Zr at the Σ5 symmetric tilt grain boundary on the (210) plane with [001] tilt axis in fcc Rh, substituting for Rh 2.8 Å from the boundary plane, one solute atom per 0.81 nm² by r2SCAN (remark: this method missed its lab check) → dopant or impurity segregation energy, bulk Rh substitutional site as zero (negative if trapped) -0.21 eV